| formula | space group | functional | result |
|---|---|---|---|
| ordered Ga0.5Al0.5Sb | R3m, rhombohedral | r2SCAN's bands fitted to HSE06's (with spin-orbit coupling) | HSE06 band gap of the underlying bands, including spin–orbit coupling 0.98 eV |
| PtSbTe | P2_13, cubic | r2SCAN+rVV10 | total magnetic moment per atom 0.00 Bohr magnetons per atom |